Calculated properties

compound; space group; functional; remark; result
monoclinic Li4Cr5Ti3O16; Cm; r²SCAN+U; -; "Λ50 (r2SCAN+U phonon BTE, 300 K) 42.8 nm; four-phonon contribution to the total scattering rate of heat-carrying phonons at 300 K (BTE, r2SCAN+U) 10.5 %"
hexagonal Hf2InN; P6_3/mmc; DFT-r2SCAN; "without scattering by electrons; metallic, and in good metals electrons carry most of the heat; the lattice part leaves out scattering by electrons, so may be too high"; "electronic thermal conductivity κe at 300 K estimated using the Wiedemann-Franz law 31.00 W/m·K; κph,a (300 K, r2SCAN BTE) 21.57 W/m·K; lattice thermal conductivity along the b axis at 300 K (BTE, r2SCAN) 21.57 W/m·K; lattice thermal conductivity along the c axis at 300 K (BTE, r2SCAN) 11.31 W/m·K; isotopically pure average lattice thermal conductivity at 300 K (r2SCAN, BTE) 19.20 W/m·K; highest principal lattice thermal conductivity (LTC) at 300 K from an r2SCAN phonon BTE calculation 21.57 W/m·K"